{"formula": "Mg2SSe", "sg": "P-4m2", "case": "uniaxial ε_[001] = +1.6%, ε⊥ = 0", "xc": "DFT-LDA", "calculated direct gap Eg,dir [eV]": 2.699}